HSE06 ΔSCF on r2SCAN+rVV10 geometries run on bare Ge(100), with buckled dimers (p(2×2)), surface Ge atom (bonded to 3 Ge, and to Cl of the adsorbate; 0.6 Å below the adsorbate-free surface's top heavy atom) beside intact adsorbed HfCl4, coverage 0.78 per nm² (remark: its lab check passed, but had no case like this; a 3p hole stands in for the 3d one) finished: Ge 3d5/2 BE (vs. E_vac of the adsorbate-free surface, one-point calibration to experiment) = 34.35 eV, ΔBE(Ge 3d5/2) vs. the substrate peak = 0.53 eV